Crystal & Case & Theory & Net p spin on the atom (in its PAW sphere) [electrons] \\
\hline
θ-aluminum(III) oxide & gallium–nitrogen defect pair ($\mathrm{Ga_{Al}}$–$\mathrm{N_{O}}$), charge 0, spin 1/2, on the Al site with 4 O at a mean 1.77 Å and the O site with 3 Al at a mean 1.79 Å, about C1 symmetry, nucleus: N with 2 Al at 1.82 to 1.90 Å and 1 Ga at 1.85 Å, part of the defect and with the most spin & HSE06 & 0.555 \\